First-principles data

N-doped Si3Ge (P-4m2, 0.694% of Si sites substituted, 2.5×10²⁰ cm⁻³), ordered alloy, periodic charge-neutral dopants, site bordering 4 Si, lattice of the undoped alloy from r2SCAN, site point group m, no spin-orbit coupling
functional: r2SCAN meta-GGA
remark: not checked against measurements
calculated forbidden energy gap of the dopant-free host: 0.553 eV
calculated energy gap between the highest occupied and lowest unoccupied bands of the doped cell on the k-point mesh: 0.525 eV

rutile GeO2 (P42/mnm) with Nb on 4.17% of the Ge sites (1.5×10²¹ cm⁻³), periodic array of neutral dopants, at the undoped r2SCAN lattice, no spin-orbit coupling
functional: HSE06 on r²SCAN geometries
remark: not checked against measurements
calculated forbidden energy gap of the dopant-free host: 3.720 eV

C-doped GaAlAs2 (P-4m2, 1.4×10²¹ cm⁻³, 6.25% of As sites substituted), ordered alloy, neutral dopants in a periodic supercell, undoped r2SCAN lattice parameters, without SOC
functional: LAK on r²SCAN geometries
remark: not checked against measurements
calculated forbidden energy gap of the dopant-free host: 1.808 eV

AlSb (space group F-43m) doped with 5.4×10²⁰ cm⁻³ Ge occupying 3.12% of the Sb sublattice, ordered neutral dopants, r2SCAN+rVV10 lattice parameters of the pristine host, spin-orbit coupling neglected
functional: TASK on r²SCAN geometries
remark: not checked against measurements
calculated forbidden energy gap of the dopant-free host: 2.083 eV

InSb (space group F-43m) doped with 4.5×10²⁰ cm⁻³ S occupying 3.12% of the Sb sublattice, ordered neutral dopants, r2SCAN+rVV10 lattice parameters of the pristine host, spin-orbit coupling neglected
functional: LAK on r²SCAN geometries
remark: not checked against measurements
calculated forbidden energy gap of the dopant-free host: 0.346 eV

2H-MoTe2 (P63/mmc) with N on 6.25% of the Te sites (1.6×10²¹ cm⁻³), bulk layered crystal, periodic array of neutral dopants, at the undoped r2SCAN+rVV10 lattice, no spin-orbit coupling
functional: HSE06 on r²SCAN+rVV10 geometries
remark: not checked against measurements
calculated forbidden energy gap of the dopant-free host: 1.180 eV
calculated bandgap shift upon doping, measured between the host-like band edges: 0.529 eV

AlAs (F-43m) with C on 3.12% of the Al sites (6.8×10²⁰ cm⁻³), periodic array of neutral dopants, at the undoped r2SCAN lattice, no spin-orbit coupling
functional: r2SCAN meta-GGA
remark: not checked against measurements
calculated forbidden energy gap of the dopant-free host: 1.807 eV

Pb-substituted InGaZnO4 (R3m, 11.1% of the In sublattice, 1.4×10²¹ cm⁻³), gallium and zinc occupying different crystal layers, neutral dopant superlattice, r2SCAN cell parameters of the undoped host, SOC excluded
functional: r2SCAN meta-GGA
remark: not checked against measurements
calculated forbidden energy gap of the dopant-free host: 1.749 eV

2H-MoSe2 (P63/mmc) with Hf on 4.17% of the Mo sites (6.7×10²⁰ cm⁻³), bulk layered crystal, periodic array of neutral dopants, at the undoped r2SCAN+rVV10 lattice, no spin-orbit coupling
functional: LAK on r²SCAN+rVV10 geometries
remark: not checked against measurements
calculated forbidden energy gap of the dopant-free host: 1.062 eV

Ce-doped α-Ga2O3 (R-3c) with 6.25% of the Ga sites substituted (2.6×10²¹ cm⁻³), periodically doped with neutral impurities, r2SCAN cell parameters from before doping, excluding SOC
functional: HSE06 on r²SCAN geometries
remark: not checked against measurements
calculated forbidden energy gap of the dopant-free host: 4.616 eV
calculated energy gap between the highest occupied and lowest unoccupied bands of the doped cell on the k-point mesh: 1.156 eV

Nb-doped α-Ga2O3 (R-3c) with 6.25% of the Ga sites substituted (2.6×10²¹ cm⁻³), periodically doped with neutral impurities, r2SCAN cell parameters from before doping, excluding SOC
functional: TASK on r²SCAN geometries
remark: not checked against measurements
calculated forbidden energy gap of the dopant-free host: 4.581 eV

BAs (F-43m) with Ge on 6.25% of the As sites (2.3×10²¹ cm⁻³), periodic array of neutral dopants, at the undoped r2SCAN lattice, no spin-orbit coupling
functional: LAK on r²SCAN geometries
remark: not checked against measurements
calculated forbidden energy gap of the dopant-free host: 1.719 eV

MgZnO2 (Pmc21) with Cl on 3.12% of the O sites (1.3×10²¹ cm⁻³), ordered alloy, periodic array of neutral dopants, site beside 2 Mg and 2 Zn, at the undoped r2SCAN lattice, site symmetry m, no spin-orbit coupling
functional: LAK on r²SCAN geometries
remark: not checked against measurements
calculated forbidden energy gap of the dopant-free host: 2.852 eV

GaAlAs2 (P-4m2) with Be on 12.5% of the Al sites (1.4×10²¹ cm⁻³), ordered alloy, periodic array of neutral dopants, at the undoped r2SCAN lattice, no spin-orbit coupling
functional: r2SCAN meta-GGA
remark: not checked against measurements
calculated forbidden energy gap of the dopant-free host: 1.448 eV

wurtzite CdS (P6₃mc) in which Cl replaces 6.25% of the S atoms, a dopant density of 1.2×10²¹ cm⁻³, ordered neutral dopants, r2SCAN+rVV10 lattice parameters of the pristine host, spin-orbit coupling neglected
functional: TASK on r²SCAN geometries
remark: not checked against measurements
calculated forbidden energy gap of the dopant-free host: 2.784 eV

Nb-doped In2O3 (Ia-3, 4.8×10²⁰ cm⁻³, 1.56% of In sites substituted), uncharged dopants in a regular array, each next to 6 oxygen atoms, r2SCAN lattice as before doping, point symmetry 2 at the dopant, SOC ignored
functional: LAK on r²SCAN geometries
remark: not checked against measurements
calculated forbidden energy gap of the dopant-free host: 1.917 eV

hexagonal SiC (4H, P6₃mc) containing 7.6×10²⁰ Te atoms/cm³ in place of 1.56% of the C atoms, neutral periodic dopants at a hexagonal site (4 Si neighbours), undoped r2SCAN lattice, m site symmetry, no spin-orbit
functional: HSE06 on r²SCAN geometries
remark: not checked against measurements
calculated forbidden energy gap of the dopant-free host: 3.136 eV

heavily Pb-doped 4H-SiC (P6_3mc) with 6.25% substitution on the Si sublattice (3.0×10²¹ cm⁻³), neutral dopant in a periodic supercell, hexagonal site with 4 C neighbors, undoped r2SCAN lattice parameters, 3m site symmetry, without SOC
functional: HSE06 on r²SCAN geometries
remark: not checked against measurements
calculated forbidden energy gap of the dopant-free host: 3.137 eV

Ti-doped Si3Ge (P-4m2, 6.25% of Ge sites substituted, 7.5×10²⁰ cm⁻³), ordered alloy, neutral dopants in a periodic supercell, undoped r2SCAN lattice parameters, without SOC
functional: TASK on r²SCAN geometries
remark: not checked against measurements
calculated forbidden energy gap of the dopant-free host: 0.757 eV
calculated energy gap between the highest occupied and lowest unoccupied bands of the doped cell on the k-point mesh: 0.722 eV

hexagonal SiC (4H, P6₃mc) containing 7.6×10²⁰ Tl atoms/cm³ in place of 1.56% of the Si atoms, neutral dopant in a periodic supercell, hexagonal site with 4 C neighbors, undoped r2SCAN lattice parameters, 3m site symmetry, without SOC
functional: TASK on r²SCAN geometries
remark: not checked against measurements
calculated forbidden energy gap of the dopant-free host: 2.955 eV

3C-SiC:Ti (F-43m, [Ti] = 1.5×10²¹ cm⁻³, 3.12% of Si sites), periodically doped with neutral impurities, r2SCAN cell parameters from before doping, excluding SOC
functional: LAK on r²SCAN geometries
remark: not checked against measurements
calculated forbidden energy gap of the dopant-free host: 2.134 eV
calculated energy gap between the highest occupied and lowest unoccupied bands of the doped cell on the k-point mesh: 2.213 eV

AlSb (space group F-43m) doped with 5.4×10²⁰ cm⁻³ S occupying 3.12% of the Sb sublattice, ordered neutral dopants, r2SCAN+rVV10 lattice parameters of the pristine host, spin-orbit coupling neglected
functional: HSE06 on r²SCAN geometries
remark: not checked against measurements
calculated forbidden energy gap of the dopant-free host: 1.739 eV